Computed values

Compound, Symmetry, Case, Functional, Remark, Result
germanium-I, -, "Co interstitial, in its lowest form at each charge", HSE06, -, "change in formation energy at a hydrostatic volume change of -1.5% (charge +1, Fermi level at the valence band top) 56 meV; change in formation energy at a hydrostatic volume change of +1.5% (charge +1, Fermi level at the valence band top) -52 meV; change in formation energy at -2% biaxial strain in the (001) plane (charge +1, Fermi level at the valence band top) 197 meV; change in formation energy at +2% biaxial strain in the (001) plane (charge +1, Fermi level at the valence band top) 86 meV; change in formation energy at -1% strain under uniaxial stress along [110] (charge +1, Fermi level at the valence band top) 91 meV; change in formation energy at +1% strain under uniaxial stress along [110] (charge +1, Fermi level at the valence band top) 21 meV"
B20 CoSi, P213, Sn on Co's site, PBEsol, not checked against measurements, change in formation energy at a hydrostatic volume change of -1.5% 346 meV; change in formation energy at a hydrostatic volume change of +1.5% -334 meV; change in formation energy at -2% biaxial strain in the (001) plane 566 meV; change in formation energy at +2% biaxial strain in the (001) plane -534 meV; change in formation energy at -1% strain under uniaxial stress along [100] 100 meV; change in formation energy at +1% strain under uniaxial stress along [100] -98 meV